Calculated properties

Crystal  Space group  System  Method  Remark  Result
alpha-quartz SiO2  P3221  F on O's site next to Hf on Si's site, net spin 0 μB at charge +1 and 1 μB at charge 0, in a metastable form at charge +1  HISS  it has rearranged away from the named sites; one charge is never the lowest (negative U); one vibration describes it poorly; such values missed their lab check  Huang–Rhys factor in charge state +1, starting from the geometry of charge state 0 110; effective vibrational energy ħΩ of the charge +1 state along the +1/0 configuration coordinate 33 meV; Huang–Rhys factor in charge state 0, starting from the geometry of charge state +1 68; effective vibrational energy ħΩ of the charge 0 state along the +1/0 configuration coordinate 30 meV; emission linewidth at 0 K for hole capture by the 0 charge state 0.74 eV
gaseous TaCl4(NEt2)  -  name: tetrachloro(diethylamido)tantalum  binary-encounter-Bethe (BEB) theory on G0W0 levels//ωB97X-D3(BJ)  not checked against measurements  σ_ion (total, electron impact, 70 eV) 32.0 Å²; σ_ion (total, electron impact, 100 eV) 30.9 Å²; σ_ion (total, electron impact, 200 eV) 24.1 Å²; σ_ion (total, electron impact, 500 eV) 13.9 Å²; σ_ion (total, electron impact, 1000 eV) 8.38 Å²
homogeneous gas reaction IrH(CO)₄ + Cl → Ir(CO)₄ + HCl (abstraction by Cl)  -  -  transition-state theory with Eckart tunneling on CCSD(T)//ωB97X-D3(BJ)  not checked against measurements; in ωB97M-V at 300 °C it's limited by collisions, so only an upper bound; overstated, as the saddle lies below the reactants; strong spin-orbit coupling is left out; its basis overbinds saddles with such heavy atoms, so the barrier is probably too low  log₁₀ of the rate coefficient in cm³ molecule⁻¹ s⁻¹ at 100 °C in the high-pressure limit -9.4; log₁₀ of the rate coefficient in cm³ molecule⁻¹ s⁻¹ at 200 °C in the high-pressure limit -9.4; log₁₀ of the rate coefficient in cm³ molecule⁻¹ s⁻¹ at 300 °C in the high-pressure limit -9.4; log₁₀ of the rate coefficient in cm³ molecule⁻¹ s⁻¹ at 400 °C in the high-pressure limit -9.4
A-lanthanum sesquioxide  -  iron replacing lanthanum, charge +3, spin 2, about C1 symmetry, nucleus: O with 1 Fe at 1.71 Å and 3 La at 2.63 to 2.87 Å, 1.71 Å from the atom with the most spin  HSE06  this charge is never the stable one; a lower, rearranged state exists  smallest-magnitude principal value of the ¹⁷O hyperfine tensor 8.48 MHz; oxygen-17 hyperfine interaction tensor eigenvalue with the middle absolute value -17.9 MHz; largest-magnitude principal value of the ¹⁷O hyperfine tensor -18.7 MHz; A_iso^core(¹⁷O) 4.63 MHz
Sn_i in amorphous Ti₄₇N₃₃O₂₀  -  initial guess: largest voids, structure relaxed, mean across sites  r2SCAN  not checked against measurements; a learned potential made the glass  incorporation energy with respect to bulk Sn 1.97 eV
4H-carborundum  P6₃mc  pair made of arsenic replacing silicon and a silicon-site vacancy, one Si(h) and one Si(k) site, total magnetic moment 3 μB in charge state 0 and 2 μB in charge state -1, metastable configuration for charge -1  DD-r2SCAN + one-dimensional multiphonon theory with HSE06 coupling  the same atoms are lower as another defect; the spin is unsure; from an extrapolated curve; other routes probably dominate; such values missed their lab check badly, and real capture can be far faster  electron capture cross-section σn at 300 K via direct multiphonon emission, defect charge q = 0 before capture 4.3e-23 cm²; direct multiphonon hole capture cross-section at 300 K, charge state -1 3.5e-24 cm²
substitutional P on an In site near the Al₂O₃/InP(001) interface with In-terminated InP  -  3.0 Å deep in InP, measured from interface 1 (upper cation-terminated (001) face of InP against Al₂O₃), 4 P neighbours  HSE06  one site in one model; shallow levels aren't counted; includes a wider rearrangement of the stack  preferred charge state in the p-type limit (Fermi level at the InP VBM) 2 e; q(EF = E_CBM), InP 0.00 e
an N dangling bond (backed by three Ga) with added H near the interface of Si3N4 on the polar faces of GaN  -  1.1 Å into the GaN from interface 2, the N face, (000-1), of GaN against Si3N4  r2SCAN  one site in one model; a lower structure may be missing; not checked against measurements  E_bind(H) referenced to H interstitial 4.9 Å deep in GaN, EF at valence-band maximum of GaN, positive for binding 1.69 eV; ΔEb (positive if bound) with respect to H_i 4.9 Å deep in the GaN, EF at midgap(GaN) 2.56 eV; energy gained by moving H from an interstitial site 4.9 Å into GaN to the bound site, EF at the conduction-band edge of GaN 2.56 eV
amorphous In-Ga-Zn oxide (In:Ga:Zn = 2:1:2)  -  Ga atom (bonded to 4 O; 3.25 Å from the defect) at an O vacancy (charge +2; the missing O was bonded to 1 In and 3 Zn; nearest metals Zn at 1.9 Å, Zn at 2.4 Å, Zn at 2.4 Å, In at 2.6 Å and Zn at 3.1 Å)  r2SCAN  such values missed their lab check; a learned potential made the glass  nuclear quadrupole coupling constant C_Q of ⁷¹Ga 12.2 MHz; electric field gradient asymmetry parameter 0.46
amorphous Ga-Zn-O with Ga:Zn = 1:2  -  O atom (bonded to 1 Ga and 2 Zn; 3.70 Å from the defect) at interstitial H (charge -1; as H on metal; nearest metals Zn at 1.6 Å, Ga at 2.9 Å, Zn at 3.0 Å, Zn at 3.2 Å and Ga at 3.4 Å)  LAK on r2SCAN geometries  such values missed their lab check; a learned potential made the glass; usually not the lowest form at this charge  ¹⁷O C_Q 5.05 MHz
aqueous reaction Sn(OH)₃-OSi(OH)₃ + F⁻ (Sn–O cleavage, Sn silicate cluster model)  -  pathway with the entering group first bound to the metal, at 1 M etchant with 3 more explicit waters  ωB97M-V/SMD//B3LYP-D4  this method missed its lab check; includes the metal's uptake of water; the metal may hold too few waters; forms with a further bridge, which can be much lower, were left out  reactant-complex free energy at 25 °C, referenced to the free reactants -55.2 kJ mol⁻¹; free energy of the second transition state (2 hydrogen transfers) with respect to the isolated reactants at 25 °C -38.5 kJ mol⁻¹
reaction Ni(CH2CHCH2)(Cp)* → Ni(Cp)* + CH2CHCH2* on Ni/Si-terminated NiSi(111) precovered with 2.6 N(CH3)2 per nm²  -  slab area 1.16 × 10⁻¹⁴ cm² per cell  harmonic transition-state theory on rev-vdW-DF2  this method missed its lab check on clean surfaces' barriers; the layer rearranges into a higher form than its reference, and a lower one may exist; the barrier may be too high, as the path starts above the reactants' lowest state; may be too fast, as any rise to the separated fragments isn't counted  log10(kf/s⁻¹) at 200 °C 3.3; log10(kf/s⁻¹) at 300 °C 5.1; log10(kf/s⁻¹) at 400 °C 6.4
clean p(2×2)-reconstructed Ge(100) surface with asymmetric dimers  -  band of the Ge-O stretch of O bonded to Ge and Mo (one mode per cell) at the reacting site after the step MoO2Cl2 → MoO2Cl* + Cl*, computational cell 1.3 nm² in area  PBEsol  the product may have lower forms  band position (harmonic approximation) 463 cm⁻¹
wurtzite gallium mononitride  P6₃mc  pair made of indium replacing gallium and magnesium replacing gallium, charge -1, Cs symmetry, local vibrational mode: the highest of 3, in a phonon gap  r2SCAN  its lab check passed, but had no case like this  harmonic wavenumber ν̃ 376 cm⁻¹; ω_harm (²⁶Mg substituted for ²⁴Mg at the defect Mg) 370 cm⁻¹
amorphous In-Zn-O with In:Zn = 5:1  -  O atom (bonded to 4 In; 3.56 Å from the defect) at an O vacancy holding one H (charge -1; as H on metal; the missing O was bonded to 3 In; nearest metals In at 1.8 Å, In at 2.1 Å, In at 2.4 Å, In at 3.4 Å and In at 3.6 Å)  r2SCAN  not checked against measurements; a learned potential made the glass; it may ionize in a larger cell; metals trap two of the electrons, and in HSE06 such forms are almost never as stable as charge +1; without the cell's charged background, about 0.2 eV higher per unit of positive charge; with the core hole its sign may differ  ΔEB(O 1s, initial state) with respect to the pristine-film O average 0.02 eV; change in the atom's initial-state O 1s binding energy on introducing the defect -0.09 eV
the first intermediate in the aqueous cleavage of the Si-As bond of SiF3-AsH2 (a cluster model of arsenic-doped silicon) by water  -  3 further explicit waters, in pure water, associative path; at this point: adduct  B3LYP-D4/C-PCM  -  interatomic distance r(Si-As) for the bond to the departing group 2.373 Å; new Si–O bond length 1.734 Å; angle subtended at the central atom by the added group and the leaving group 127 °
reaction Ir(EtCp)(chd)* → Ir(cyclo[C(CHCH3)CHCHCHCH])(chd)* + H* on Ir(211) precovered with 5.5 H per nm²  -  1.82 nm² cell, chd: 1,3-cyclohexadiene  harmonic transition-state theory on r2SCAN+rVV10//rev-vdW-DF2  the same calculation in rev-vdW-DF2 missed its lab check on clean surfaces' barriers; an adsorbate's ring lies on the surface, and has nearly left its metal; may be too fast, as any rise to the separated fragments isn't counted  log10(kf/s⁻¹) at 200 °C 6.5; log10(kf/s⁻¹) at 300 °C 7.5; log10(kf/s⁻¹) at 400 °C 8.3
Ru  P63/mmc  solute W on the (0001) surface, unreconstructed, with the B step (close-packed, with a triangular microfacet), on the vicinal (01-19) surface with terraces 10.5 Å wide on average, between A and B steps in turn, one W per 8.1 Å of step, relative to W in place of a top-layer Ru atom in the terrace's middle  RPBE on rescaled PBEsol geometries  not checked against measurements  substitutional site energy at a step-edge Ru position 0.19 eV; relative energy of the solute on a first-layer Ru lattice site at the base of the step -0.33 eV; site energy E_site as an adatom attached to the step edge (bulk reference for the extra host Ru atom) 0.94 eV; terrace adatom site energy E_site (bulk reference for the extra host Ru atom) 1.73 eV
carbon  Fd3̄m  pair made of a substitutional beryllium dopant and a substitutional germanium dopant, charge -1, spin 1/2, about C3v symmetry, nucleus: C with 4 C at 1.52 to 1.56 Å, 2.67 Å from the atom with the most spin, mean of 3 alike  HSE06  -  smallest-magnitude principal value of the ¹³C hyperfine tensor 7.80 MHz; principal ¹³C hyperfine coupling constant of intermediate magnitude 7.92 MHz; largest-magnitude principal value of the ¹³C hyperfine tensor 13.2 MHz; core spin-polarisation contribution to the ¹³C Fermi contact term -1.53 MHz
α-aluminum(III) oxide  -  pair made of germanium replacing aluminum and lanthanum replacing aluminum, charge +2, spin 1/2, about C1 symmetry, nucleus: La with 11 O at 2.13 to 3.04 Å, part of the defect, 4.13 Å from the atom with the most spin  DD-PBE0 on HSE06 geometries  the isotropic part lacks core polarization  ¹³⁹La isotropic hyperfine coupling constant 55.6 MHz; axial component T of the ¹³⁹La A-tensor (A∥ = a_iso + 2T) 40.1 MHz
reaction (CH3)2NNH2* → N(CH3)2* + NH2* on Mo(110) precovered with 1.1 PhMe per nm²  -  slab area 1.75 × 10⁻¹⁴ cm² per cell  RPBE//rev-vdW-DF2  any barrier to entering the layer is left out  transition-state level on the energy profile, with the gas-phase reactant as zero -0.05 eV
amorphous In-Ga-O with In:Ga = 2:1  -  O atom (bonded to 3 In and 1 Ga; 2.56 Å from the defect) at an O vacancy holding one H (charge +1; as H on metal; the missing O was bonded to 4 In; nearest metals In at 2.2 Å, In at 2.2 Å, In at 2.5 Å, In at 2.6 Å and Ga at 3.6 Å)  r2SCAN  such values missed their lab check; a learned potential made the glass; the sign means little, as η is near 1  ¹⁷O C_Q -1.87 MHz; electric field gradient asymmetry parameter 0.97
2H-aluminium nitride  -  phosphorus replacing aluminum, net magnetization 1 μB (q = +1), 0 μB (q = 0), metastable geometry for q = +1  DD-r2SCAN  one charge is never the lowest (negative U); such values missed their lab check  luminescence band width at 0 K for capture of an electron by the defect with charge +1 0.68 eV; emission linewidth at 0 K for hole capture by the 0 charge state 0.59 eV
a free-standing (101) film of 6 cation layers cut from anatase (I41/amd) TiO2  -  2×1 cell, bare, doped with 1 Ge for Ti per 39 Å² cell, dopants in the outermost cation layer  r2SCAN+rVV10  this method missed its lab check  Ge segregation energy relative to the film center, negative when favorable 0.096 eV per Ge
gas-phase ligand-exchange reaction Si(CH₃)₄ + GeH₄ → SiH(CH₃)₃ + GeH₃CH₃  -  -  PBE0-D3(BJ)//ωB97X-D3(BJ)  not checked against measurements  enthalpy of activation at 298 K (singlet pathway, from separated reactants) 325.3 kJ mol⁻¹
protolytic elimination of CH₄ from TaH(CH₃)₂Cl₂ + H₂ to form TaH₂(CH₃)Cl₂ in the gas phase  -  -  ωB97M-V//ωB97X-D3(BJ)  -  Eckart tunnelling factor κ at 100 °C for the highest TS 1.7; Eckart tunnelling factor κ at 200 °C for the highest TS 1.4; Eckart tunnelling factor κ at 300 °C for the highest TS 1.2; Eckart tunnelling factor κ at 400 °C for the highest TS 1.2
dissociation of adsorbed CH₃NH₂ into adsorbed CH₂NH₂ and H on Mo/Si-terminated tetragonal MoSi₂(110)  -  -  harmonic transition-state theory on r2SCAN+rVV10//rev-vdW-DF2  the same calculation in rev-vdW-DF2 missed its lab check on barriers  log10(kf/s⁻¹) at 200 °C -2.7; log10(kf/s⁻¹) at 300 °C -0.2; log10(kf/s⁻¹) at 400 °C 1.6; 300 °C reverse rate constant per site at unit coverages, log10(k/s⁻¹) 4.2; log10 of the reactive uptake coefficient per gas-surface collision at T = 300 °C -5.0
amorphous InGaZnO4 of low density (4.75 g/cm³)  -  O atom (neighbours Ga at 1.81 Å (which has 4 O), In at 2.12 Å (6 O), In at 2.15 Å (6 O); 1.58 Å from the defect) at an O vacancy (charge +2; the missing O was bonded to 3 In and 1 Ga; nearest metals In at 2.0 Å, Ga at 2.2 Å, In at 2.4 Å, In at 2.8 Å and Zn at 3.5 Å), 1 eV broadening, energy scale calibrated to ZnO's measured peak  r2SCAN with a full core hole  not checked against measurements; a learned potential made the glass  X-ray absorption cross-section σ at O K-edge peak 1 of 3 0.93 Mb; maximum cross-section σ_max of O K-edge absorption peak 2 of 3 0.68 Mb; oxygen K-edge X-ray absorption cross section at peak 3 of 3 0.51 Mb
rock salt AlN with Li on 2.08% of the cation sites and Ti on 4.17% of the cation sites  -  stress-free, one quasi-random Al45Ti2LiN48 cell  HSE06 on r2SCAN+rVV10 geometries  not checked against measurements  VBM relative to wurtzite, aligned at the anions 0.17 eV; conduction band minimum relative to that of the wurtzite phase, anion-aligned -1.17 eV
zincblende SiGe  -  yttrium replacing silicon, atomically ordered alloy, net magnetization 1 μB/cell (q = 0), 0 μB/cell (q = -1)  HSE06 + one-dimensional multiphonon theory  from an extrapolated curve; such values missed their lab check badly, and real capture can be far faster  direct multiphonon hole capture cross-section at 150 K, charge state -1 2.5e-14 cm²; direct multiphonon hole capture cross-section at 450 K, charge state -1 2.8e-14 cm²
Zr  P63/mmc  Pd migration by the interstitial mechanism  RPBE on r2SCAN geometries  not checked against measurements  dissolution energy of Pd at the rate-limiting saddle point (reference: bulk palladium) 1.03 eV
amorphous In-Ga-Zn oxide (In:Ga:Zn = 4:2:3)  -  O atom (bonded to 3 In; 3.26 Å from the defect) at interstitial H (charge +1; as a hydroxyl; nearest metals In at 2.6 Å, In at 2.7 Å, In at 2.8 Å, In at 2.9 Å and Ga at 3.1 Å)  r2SCAN  such values missed their lab check; a learned potential made the glass  ¹⁷O C_Q 5.67 MHz; electric field gradient asymmetry parameter 0.07